DFT results

Calculations on O interstitial in amorphous InGaZnO$_4$ (at a site where it rests at charge 0 as a peroxide ion, with O bonded to Ga at 1.96 Å, Zn at 2.07 Å, In at 2.38 Å, and O bonded to Ga at 2.05 Å, Ga at 2.12 Å, In at 2.38 Å) with DFT-r2SCAN (remark: a learned potential made the glass; not checked against measurements, and a related check on crystals missed; a single hole may be bound too weakly; one site in one model; includes a lasting rearrangement of the glass) yield a (−1/0) acceptor level below the conduction band of 0.80 eV, a (−2/−1) double acceptor level below the conduction band of 1.04 eV, a (−1/0) acceptor level above the valence band of 0.74 eV and a (−2/−1) double acceptor level above the valence band of 0.50 eV.